DFT results

Q: What does rev-vdW-DF2 give for CHNH on Al/Ni-terminated NiAl(110) with 5.3 preadsorbed Al(CH$_{3}$) per nm² (slab cell with a surface area of 0.94 nm²)?
A: The shortest C–Ni bond length between adsorbate and surface is 1.96 angstrom, the shortest C–Al bond length between adsorbate and surface is 2.30 angstrom, the shortest N–Al bond length between adsorbate and surface is 1.92 angstrom, the shortest N–Ni bond length between adsorbate and surface is 2.03 angstrom, the C–H bond length in the adsorbate is 1.11 angstrom and the C–N bond length in the adsorbate is 1.39 angstrom.